DFT-r2SCAN predicts that monoclinic Bi2Ag2K3Cs (space group No. 6) has a computed band gap of 1.00 eV.